Calculated properties

| Compound | Space group | Method | Result | observed |
|---|---|---|---|---|
| chalcopyrite AgInS2 | - | r2SCAN+rVV10 | crystal density 4.91 g/cm3; energy relative to competing phases -10 meV atom⁻¹; E_coh 3.55 eV atom⁻¹ | density 5 g/cm³ (chalcopyrite, low-temperature form) |
| NiIrBe2 | Fm-3m | r²SCAN | crystal density 11.42 g/cm3; energy relative to competing phases -55 meV atom⁻¹; E_coh 5.44 eV atom⁻¹; D(EF) 0.24 per eV per atom | - |
| cubic K2Pb2O3 | I2_13 | r²SCAN | crystal density 5.95 g/cm3; energy relative to competing phases -55 meV atom⁻¹; E_coh 3.69 eV atom⁻¹ | density 5.98 g/cm³ (cubic) |
| Zn2Pt3O8 | R-3m | r²SCAN | crystal density 9.23 g/cm3; energy relative to competing phases 45 meV atom⁻¹; E_coh 4.19 eV atom⁻¹ | - |
| orthorhombic Ti2NbB4 | Immm | r²SCAN | crystal density 5.54 g/cm3; energy relative to competing phases 35 meV atom⁻¹; E_coh 6.72 eV atom⁻¹; D(EF) 0.29 per eV per atom | - |
| orthorhombic MoRu2B2 | Cmmm | r²SCAN | crystal density 9.76 g/cm3; energy relative to competing phases 217 meV atom⁻¹; E_coh 6.26 eV atom⁻¹; D(EF) 0.45 per eV per atom | - |
| cubic Rb2Sn2Te3 | I2_13 | PBE | crystal density 3.62 g/cm3; energy relative to competing phases 66 meV atom⁻¹; E_coh 2.74 eV atom⁻¹ | - |
| hexagonal YAu2Al | P6_3/mmc | PBE | crystal density 10.36 g/cm3; energy relative to competing phases 11 meV atom⁻¹; E_coh 4.20 eV atom⁻¹; D(EF) 0.50 per eV per atom | - |
| rhombohedral Li3CoNi3Al7 | R3m | PBEsol | crystal density 4.32 g/cm3; D(EF) 0.34 per eV per atom | - |
| CoSn-type PtTl | - | r2SCAN+rVV10 | crystal density 15.42 g/cm3; E_coh 4.39 eV atom⁻¹; D(EF) 0.262 per eV per atom | - |
| monoclinic SeCl2 | C2 | r2SCAN+rVV10 | crystal density 3.07 g/cm3; E_coh 2.09 eV atom⁻¹ | - |
| monoclinic Hg3SiF6 | P2/m | rev-vdW-DF2 | crystal density 6.97 g/cm3; energy relative to competing phases -18 meV atom⁻¹ | - |